Computed values

## tetragonal Ti2TaSb (space group P42/mmc, #131), neutral vacancy on the Sb sublattice (V_Sb), 32-atom cell, from the pure elements
HSE06 results
remark: doubtful: it includes the strain energy of another functional's geometry
E_form: 5.1 eV

## tetragonal Nb5Mo4Ru (space group P4/mmm, #123)
GAM results
density of states within about 0.2 eV of the Fermi energy: 0.572 states/eV per atom

## monoclinic TiAu4 (space group C2/m, #12), Ti-site Ni (Ni_Ti), 1 in 6
r2SCAN results
density of states within about 0.4 eV of the Fermi energy: 0.547 states/eV per atom

## tetragonal CaFe2Si2 (space group I4/mmm, #139)
MACE-MPA-0 (machine-learned potential) results
volume: 15 Å³/atom

## tetragonal SrCo2Ga2(100) (space group P4/nmm, #129), 8.3 Å film
r2SCAN results
remark: doubtful
density of states within about 0.2 eV of the Fermi energy: 0.629 states/eV per atom
near-E_F spin polarization: -3.84 %
largest local magnetic moment (spin contribution): 1.738 Bohr magnetons

## Cs2TaBr6 (space group P-3m1), (0001) surface, 18.8 Å film
LDA results
WF: 3.8 eV

## trigonal Li3CeBi2 (space group P-3m1, #164)
SCAN+rVV10 results
largest local magnetic moment (spin contribution): 1.026 Bohr magnetons

## hexagonal MgRh6SiAs3 (space group P-6m2, #187), neutral antisite Si on the As sublattice (Si_As), 33-atom cell
r2SCAN results
mean outward displacement of first-shell atoms from the defect site: -0.043 angstrom
max. displacement of host atoms: 0.137 angstrom

## Li3NbO4 (space group I-43m), Fe substituting for Nb, 1 in 4
r2SCAN results
calculated largest energy gap near the Fermi level: 2.104 eV
calculated energy separation between the highest filled and lowest empty states: 2.104 eV

## LaPbO2Cl (space group P21/m)
WC results
remark: doubtful: it includes the strain energy of another functional's geometry
formation enthalpy: -2.4 eV per atom

## tetragonal MoRu2Si(110) (space group P4/mmm, #123), 6.0 Å film
PBEsol results
γ_surf: 2.7 J/m^2

## tetragonal AgZnAsO4(100) (space group I-4, #82), 7.5 Å film
LDA results
ionization potential: 6.9 eV